Calculated properties

Calculations on a dilute Os impurity in YZrN₂ [R3̄m, rhombohedral] with DFT-r2SCAN yield an enthalpy of solution of Os of 3.20 eV, an enthalpy of solution of Os at saturation of 3.20 eV and a lattice volume change per dissolved osmium atom of -5.4 Å3.
Calculations on a dilute Os impurity in Zr₆Ga₂C [P2₁/c, monoclinic] with DFT-r2SCAN yield an enthalpy of solution of Os of -1.00 eV, an enthalpy of solution of Os at saturation of 0.25 eV and a lattice volume change per dissolved osmium atom of 0.0 Å3.
Calculations on a dilute Os impurity in La₃Ir₂ [R3̄, rhombohedral] with DFT-r2SCAN yield an enthalpy of solution of Os of 0.49 eV, an enthalpy of solution of Os at saturation of 0.49 eV, a lattice volume change per dissolved osmium atom of -3.3 Å3 and an Os–vacancy binding energy of -0.09 eV.
Calculations on a dilute Os impurity in Ta₅N₆ [P6₃/mcm, hexagonal] with DFT-r2SCAN yield an enthalpy of solution of Os of 1.82 eV, an enthalpy of solution of Os at saturation of 1.82 eV and a lattice volume change per dissolved osmium atom of -0.4 Å3.
Calculations on a dilute Os solute in Zr7In3N2 [Cmmm] with DFT-r2SCAN yield an enthalpy of solution of Os of -0.72 eV, an enthalpy of solution of Os at saturation of 0.33 eV and a lattice volume change per dissolved osmium atom of -4.9 Å3.
Calculations on a dilute Os impurity in Nb₃B₂ [P4/mbm, tetragonal] with DFT-r2SCAN yield an enthalpy of solution of Os of -0.17 eV, an enthalpy of solution of Os at saturation of 0.58 eV and a lattice volume change per dissolved osmium atom of -4.6 Å3.
Calculations on a dilute Os impurity in hexagonal YSi₂ with DFT-r2SCAN yield an enthalpy of solution of Os of -1.64 eV, an enthalpy of solution of Os at saturation of -0.18 eV and a lattice volume change per dissolved osmium atom of -0.2 Å3.